Computed values

r2SCAN gives a Zn atom (bonded to 4 O; 3.56 Å from the defect) at an O vacancy holding two H (charge 0; as two H on metals; the missing O was bonded to 1 Ga and 3 Zn; nearest metals Ga at 1.6 Å, Zn at 2.1 Å, Zn at 2.2 Å, Zn at 3.0 Å and Zn at 3.5 Å) in a-Ga-Zn-O (cation ratio Ga:Zn = 1:5) (remark: such values missed their lab check; a learned potential made the glass; includes a lasting rearrangement of the glass) a quadrupole coupling C_Q of ⁶⁷Zn of 17.1 MHz and a field-gradient asymmetry η of 0.52. r2SCAN gives a Zn atom (bonded to 4 O at 1.91 to 1.95 Å) in a-In-Zn-O (cation ratio In:Zn = 1:2) (quenched, defect-free, sample ID 5) (remark: such values missed their lab check; a learned potential made the glass) a quadrupole coupling C_Q of ⁶⁷Zn of 12.2 MHz and a field-gradient asymmetry η of 0.81.